{"compound": "Hf2Al4C5", "space_group": "R-3m", "method": "G0W0@r2SCAN", "G0W0 electron lifetime at 2 eV [fs]": 7.3, "hot-electron inelastic mean free path at 2 eV calculated with G0W0 [nm]": 4.4, "hot-electron inelastic mean free path at 5 eV calculated with G0W0 [nm]": 1.3, "G0W0 hole lifetime at 2 eV [fs]": 3.0, "hot-hole inelastic mean free path λ_h at 2 eV from one-shot GW [nm]": 1.3}
{"compound": "(110) Gd₃SbO₇ surface", "space_group": "Cmcm", "method": "r2SCAN", "surface energy per unit area [J/m^2]": 1.32}
{"compound": "LaRhGa₄", "space_group": "Cmcm", "method": "r2SCAN+rVV10", "modulus of rigidity [GPa]": 47, "Young's modulus [GPa]": 122}
{"compound": "CuNbO₃", "space_group": "R3̄", "method": "r2SCAN", "net magnetization [Bohr magnetons per atom]": 0.00}
{"compound": "(112) Ti₂CoAl₈ surface", "space_group": "P4/mmm", "system": "no spin", "method": "r2SCAN", "surface energy per unit area [J/m^2]": 1.51}
{"compound": "MnHfCl6", "space_group": "P-31c", "method": "r2SCAN+U+rVV10", "remark": "without scattering by spins", "lattice thermal conductivity along the a axis at 300 K from the Boltzmann transport equation with r2SCAN+U [W/m-K]": 1.75, "κ_lat,b (300 K, BTE, r²SCAN+U) [W/m-K]": 1.75, "c-axis lattice thermal conductivity at 300 K from the Boltzmann transport equation with r2SCAN+U [W/m-K]": 0.59, "directionally averaged isotopically pure lattice thermal conductivity κ_lat at 300 K from the Boltzmann transport equation with r²SCAN+U [W/m-K]": 1.37, "phonon thermal conductivity at 300 K in the direction of best heat conduction, from r2SCAN+U with van der Waals interactions [W/m-K]": 1.75}
{"compound": "Ba₂CrO₅", "space_group": "C2/m", "method": "r2SCAN0", "static dielectric constant": 11.4}
{"compound": "LiBa₂Fe₂N₃", "space_group": "C2/c", "method": "r2SCAN", "ΔH_f [eV per atom]": -0.66}
{"compound": "(111) Rb₃SbSe₄ surface", "space_group": "Pnma", "method": "r2SCAN+rVV10", "surface energy per unit area [J/m^2]": 0.27}
{"compound": "AgZn₂GaSe₄", "space_group": "I4̄", "method": "r2SCANh", "theoretical minimum direct band gap [eV]": 1.61, "theoretical E_g (with SOC) [eV]": 1.52, "ρ [g/cm3]": 5.47, "formation energy with respect to competing phases [meV/atom]": 21}
{"compound": "Li₃Mn₂Cl₈", "space_group": "P2/c", "system": "double counting: following, bands: r2scan, kelvin: 600, wavelength: 633", "method": "r2SCAN+DMFT at 600 K with no U on the anions, paramagnetic, at long wavelengths", "long-wavelength refractive index from DMFT": 1.859}
{"compound": "Dy2ZrS5", "space_group": "Pnma", "method": "r2SCAN+rVV10", "compression modulus [GPa]": 95}
{"compound": "NaCu2Te2", "space_group": "P-3m1", "method": "r2SCAN", "minimum plasma frequency over polarization directions [eV]": 0.84, "ratio of the second-largest to the largest principal plasma energy": 1, "solar absorptance of a flat surface [%]": 62, "daylight transmittance at a film thickness of 10 nm [%]": 84, "LSPR quality factor −ε′/ε″ (λ = 633 nm)": 0.00, "reflectivity R(λ = 633 nm) [%]": 34}
{"compound": "Li2Ta4O11", "space_group": "R-3c", "method": "HSE06", "static dielectric constant": 48.3}
{"compound": "1T-HfS2", "space_group": "P-3m1", "method": "HSE06", "theoretical minimum direct band gap [eV]": 2.81}
{"compound": "AgNb₂Te₄", "space_group": "Pm", "method": "r2SCAN+rVV10, with independent particles", "film k at 248 nm": 2.45, "film refractive index at 248 nm": 2.32}
{"compound": "Y10Ga3Te3", "space_group": "P-62m", "method": "r2SCAN+rVV10", "compression modulus [GPa]": 68}
{"compound": "ThZr₂Co₉", "space_group": "R3̄m", "method": "r2SCAN", "maximum local magnetic moment [Bohr magnetons]": 1.55, "magnetization [T]": 0.72, "absolute DOS spin polarization at E_F [%]": 41, "E(lowest non-FM order) − E(FM) [meV per magnetic atom]": 30}
{"compound": "YSb₃Te₆", "space_group": "R3m", "method": "r2SCAN+D4", "V/N [Å³/atom]": 33.4}
{"compound": "MgTe", "space_group": "F4̄3m", "method": "AMSET without the carriers' screening of phonons (r2SCAN's bands fitted to HSE06's, with spin-orbit coupling)", "ratio of POP to total scattering rate for holes in the pristine crystal at T = 600 K [%]": 91, "p-type power factor anisotropy at 600 K (AMSET, best-axis peak over worst-axis value at the same doping)": 1.0, "maximum p-type power factor along the best axis at 600 K from AMSET [μW/(cm K²)]": 8.4, "hole conductivity σ_p from AMSET (10¹⁹ holes/cm³, 600 K) [S/cm]": 11, "AMSET carrier mobility at a p-type doping level of 10¹⁹ cm⁻³ and T = 600 K [cm2/V·s]": 7}
{"compound": "SrCaMgP₂", "space_group": "Cmc2₁", "system": "start: r²SCAN", "method": "G0W0@r2SCAN", "smallest direct energy gap from single-shot GW with r²SCAN orbitals and eigenvalues [eV]": 2.50, "energy difference between the lowest direct and fundamental quasiparticle gaps (G₀W₀, r²SCAN starting point) [eV]": 0.27}
{"compound": "Sc₂WC₂", "space_group": "C2/m", "method": "PBEsol", "smallest principal value of the phonon-limited resistivity tensor at 300 K [μΩ cm]": 29.82, "maximum-to-minimum directional resistivity ratio": 2.04, "Ziman resistivity ρ_e-ph at T = 77 K [μΩ cm]": 3.34, "temperature coefficient of the phonon-limited resistivity at 300 K [% per K]": 0.460, "τ_Drude(300 K) [fs]": 12.3, "plasma frequency (PBEsol) [eV]": 3.27}
{"compound": "ReTe2", "space_group": "P-1", "method": "r2SCAN+rVV10", "ρ [g/cm3]": 9.36, "formation energy with respect to competing phases [meV/atom]": 64, "cohesion energy [eV per atom]": 4.35, "observed": "ReTe2 (orthorhombic, Pbca): density 9.712 g/cm³ (X-ray density)"}
{"compound": "BaCr₂(P₂O₇)₂", "space_group": "P1̄", "method": "r2SCAN+U", "net magnetization [Bohr magnetons per atom]": 0.00}
{"compound": "Dy2Ni2Sn", "space_group": "P4/mbm", "method": "r2SCAN", "ratio of the second-largest to the largest principal plasma energy": 0.63, "solar absorptance of a flat surface [%]": 41, "daylight transmittance at a film thickness of 10 nm [%]": 25.2, "LSPR quality factor −ε′/ε″ (λ = 555 nm)": 0.10, "reflectivity R(λ = 555 nm) [%]": 53, "ΔR between polarizations at 555 nm [points]": 2}
{"compound": "Mo2BC", "space_group": "Cmcm", "method": "isotropic Eliashberg theory in r2SCAN", "r2SCAN superconducting transition temperature from isotropic Eliashberg theory [K]": 9.1, "observed": "superconducting temperature 5.4 K"}
{"compound": "Zr₈C₃N₂", "space_group": "C2/m", "method": "r2SCAN", "ratio of the second-largest to the largest principal plasma energy": 0.86, "solar absorptance of a flat surface [%]": 48, "daylight transmittance at a film thickness of 10 nm [%]": 31, "LSPR quality factor −ε′/ε″ (λ = 633 nm)": 0.05, "reflectivity R(λ = 633 nm) [%]": 53, "ΔR between polarizations at 633 nm [points]": 2}
{"compound": "Ga₃AlN₄", "space_group": "Pm", "method": "HSE06", "net magnetization [Bohr magnetons per atom]": 0.00}
{"compound": "La₃SCl₃", "space_group": "Pm3̄m", "method": "r2SCAN+rVV10", "V/N [Å³/atom]": 27.8}
{"compound": "Y₂Ge", "space_group": "Pnma", "method": "r2SCAN+rVV10", "V/N [Å³/atom]": 25.7}
{"compound": "Ga₂GeSe", "space_group": "I4̄2d", "method": "r2SCAN", "lattice thermal conductivity along the a axis at 300 K from the Boltzmann transport equation with r2SCAN [W/m-K]": 9.93, "lattice thermal conductivity along the b axis at 300 K (BTE, r2SCAN) [W/m-K]": 9.93, "κ_ph ∥ c (300 K, BTE, r2SCAN) [W/m-K]": 9.65, "phonon mean free path at 50% cumulative lattice thermal conductivity at 300 K (BTE, r2SCAN) [nm]": 87.7, "direction-averaged phonon thermal conductivity of the isotopically pure crystal at 300 K from the Boltzmann transport equation with r2SCAN [W/m-K]": 10.07, "four-phonon (4ph) share of scattering among the phonons responsible for heat transport at 300 K from the Peierls–Boltzmann equation in r2SCAN [%]": 10.1}
{"compound": "Sc₅SbSe₄", "space_group": "Immm", "method": "r2SCAN", "ΔH_f [eV per atom]": -1.66}